sodium orthosilicate (P-1) | HSE | calculated smallest direct gap 4.878 eV